Calculated properties

Formula  Case  Functional  Remark  log10(k_−1/s⁻¹) for the reverse step at 250 °C  log10 of the reactive sticking coefficient at 250 °C
bare Cu(111) slab  reaction RuO4 → RuO4* (between the inhibitors) at a full inhibitor layer of thiophene (bound by thiophene → C4H3S* + ½ H2; 4.7 per nm²), 1.48 nm² cell, gas at 10 Pa  transition-state theory on rev-vdW-DF2//r2SCAN+rVV10  not checked against measurements; from a constrained structure, not a true saddle; the inhibitors move aside, over an unknown barrier; the top may be a constrained point on the way into the layer; with estimated vibrations  1.8  -3.7